Computed values

According to r2SCAN+rVV10, Co on the Cd site (CoCd) in Sr2PbO4-type SnCd2O4 (1 in every 8 substituted) has a theoretical largest eigenvalue gap in the neighborhood of the Fermi level of 0.415 eV and a theoretical energy gap between occupied and unoccupied states of 0.182 eV.

According to PBEsol0, ZnHg5S6 (space group No. 156) has a theoretical largest eigenvalue gap in the neighborhood of the Fermi level of 1.163 eV and a theoretical energy gap between occupied and unoccupied states of 1.163 eV.

At the HSE level, stannite-type SnCdCu2Te4 (remark: doubtful) shows a theoretical largest eigenvalue gap in the neighborhood of the Fermi level of 0.688 eV.

According to HSE, a neutral Na antisite on the Ba site (NaBa) in Na3Ba3PBi2 (space group No. 157) (27 atoms per supercell) has a theoretical largest eigenvalue gap in the neighborhood of the Fermi level of 0.933 eV and a theoretical energy gap between occupied and unoccupied states of 0.000 eV.

At the HSE level, a neutral vacancy on the As sublattice (VAs) (site 3 of 3) in In6PAs5 (space group No. 146) (48 atoms per supercell) shows a theoretical largest eigenvalue gap in the neighborhood of the Fermi level of 1.060 eV and a theoretical energy gap between occupied and unoccupied states of 0.000 eV.

At the GW (G₀W₀@r2SCAN) level, Tl2MgSiTe4 (space group No. 121) shows a theoretical largest eigenvalue gap in the neighborhood of the Fermi level of 1.171 eV and a theoretical energy gap between occupied and unoccupied states of 1.171 eV.

According to HSE, a neutral S interstitial in Cd3ZnS4 (space group Pm) (32-atom cell) has a theoretical largest eigenvalue gap in the neighborhood of the Fermi level of 1.712 eV and a theoretical energy gap between occupied and unoccupied states of 1.712 eV.

According to LC-ωPBE, Au on the Ag site (AuAg) in InAgP2Se6 (space group No. 163) (1 in every 4 substituted) has a theoretical largest eigenvalue gap in the neighborhood of the Fermi level of 5.686 eV and a theoretical energy gap between occupied and unoccupied states of 5.686 eV.